DFT results

We ran PET-OMAD-S (machine-learned potential) on Cd substituting for Au (CdAu) (next to 2 Au and 8 Cu) in Au5Cu4Al intermetallic in P4/mmm, no. 123 (1 of 20 replaced) and found that its substitution energy is 0.04 eV.
When Au substituting for Ag (site 4 of 7) in Pd3Ag13 in Amm2 (1 in 26) is calculated with SevenNet-0 (machine-learned potential), the substitution energy is -0.17 eV.
We ran PET-OMat-S (machine-learned potential) on Te substituting for Sb (TeSb) in Th3Sb4 (thorium antimonide) in I-43d, no. 220 (1 of 16 replaced) and found that its substitution energy is -0.53 eV.
We ran HSE06 on In substituting for vanadium (In_V) in tetragonal zircon BVO (1 of 6 replaced) (remark: doubtful: it includes the strain energy of another functional's geometry) and found that its substitution energy is 8.77 eV.
When Si substituting for Al (SiAl) in Ag7Al intermetallic in Fm-3m, no. 225 (1 of 4 replaced) is calculated with AM05 (remark: doubtful: it includes the strain energy of another functional's geometry), the substitution energy is 0.83 eV.
We ran r2SCAN on V substituting for Nb in Mg4NbRh5 in P4/mmm (1 in 4) and found that its substitution energy is 0.06 eV.
When Ge substituting for Al in Ti3Cu4Al in Pmm2 (1 in 4) is calculated with r2SCAN+SOC (remark: doubtful: it includes the strain energy of another functional's geometry), the substitution energy is 0.14 eV.
We ran LDA on Na substituting for Sr (NaSr) in SrMg2Bi2 intermetallic in P-1, no. 2 (1 of 5 replaced) (remark: doubtful: it includes the strain energy of another functional's geometry) and found that its substitution energy is 1.34 eV.
When Pt substituting for Au (PtAu) in Nb2Ru2Au intermetallic in P4/mbm, no. 127 (1 of 6 replaced) is calculated with r2SCAN, the substitution energy is -0.58 eV.
We ran r2SCAN on Si substituting for Al (SiAl) in Pd3Al intermetallic in P4/mbm, no. 127 (1 of 8 replaced) and found that its substitution energy is 0.47 eV.
We ran SevenNet-0 (machine-learned potential) on Sn substituting for Ga (SnGa) (site 1 of 3) in La2Rh3PdGa4 intermetallic in C222, no. 21 (1 of 12 replaced) and found that its substitution energy is 0.20 eV.
When Ga substituting for B (GaB) in ThRh2B2C in I4/mmm, no. 139 (1 of 10 replaced) is calculated with PBEsol, the substitution energy is 1.94 eV.
We ran mBEEF on P substituting for Sb in Ga4N2AsSb in P-4m2 (1 in 4) (remark: doubtful: it includes the strain energy of another functional's geometry) and found that its substitution energy is -1.16 eV.
When F substituting for O (FO) in BaSrHfNbO6 in F-43m, no. 216 (1 of 24 replaced) is calculated with PBEsol (remark: doubtful), the substitution energy is 0.94 eV.
We ran r2SCAN+rVV10 on Zn substituting for Cu (ZnCu) (4-fold site) in Ba2Cu3O5 (barium copper oxide) in C2/m, no. 12 (1 of 15 replaced) (remark: doubtful: it includes the strain energy of another functional's geometry) and found that its substitution energy is -0.95 eV.
We ran rVV10 on Bi substituting for Sn (BiSn) (site 4 of 7) in MgSn7O8 (magnesium tin oxide) in I4mm, no. 107 (1 of 14 replaced) (remark: doubtful) and found that its substitution energy is 1.35 eV.